Calculations on the barium strontium silver arsenide BaSrAg₂As₂ (P3̄m1) with r2SCAN+rVV10 yield a me* of 0.08 m0.
Calculations on the Mg-Pd-Au compound Mg₄Pd₅Au (P4/mmm) with r2SCAN meta-GGA yield a DOS at EF of 0.29 per eV per atom.
Calculations on BaMg3In3 (Pmmn) with r2SCAN meta-GGA yield an elastic stiffness C44 of 20.2 GPa, an elastic stiffness C55 of 21.9 GPa and an elastic stiffness C66 of 38.7 GPa.
With r2SCAN meta-GGA, we obtain for Sc2MgRh4Al (P4/mmm) an absorptive part ε2 of the interband dielectric function averaged from 800 to 2500 nm of 41.